| crystal | space group | case | functional | remark | surface energy [J/m2] |
|---|---|---|---|---|---|
| rhombohedral Cd₃Mg₂S₄Te (112̄0) surface | R3m, rhombohedral | d_slab = 8.3 Å | HISS | doubtful: it includes the strain energy of another functional's geometry | 0.41 |
| Ti3Sn | Cmcm | (110) surface, 10.0 Å film | PET-OMAD-S (machine-learned potential) | - | 1.57 |
| tetragonal copper germanide (Cu₂Ge) | P4/nmm, tetragonal | (001) surface plane, d_slab = 11.9 Å | DFT-PBEsol | - | 0.99 |
| trigonal Pt-Cu-Al compound PtCu₂Al₂ (112̄0) surface | P3m1, trigonal | d_slab = 8.1 Å | DFT-r2SCAN | - | 1.48 |
| marcasite-type NiSe2 | Pnnm | (100) surface, 12.1 Å film | DFT-PBEsol | - | 0.83 |
| rhombohedral Pd-Au-In compound PdAuIn (112̄0) surface | R3̄m, rhombohedral | d_slab = 6.6 Å | DFT-HSE06 | doubtful: it includes the strain energy of another functional's geometry | 0.78 |
| Ba3MgGe2 | Ibam | (010) surface, 15.3 Å film | HSE12+SOC | doubtful: it includes the strain energy of another functional's geometry | 0.41 |
| orthorhombic cesium zinc silicide (Cs₂ZnSi) | Cmcm, orthorhombic | (010) surface plane, d_slab = 19.4 Å | DFT-r2SCAN | - | 0.39 |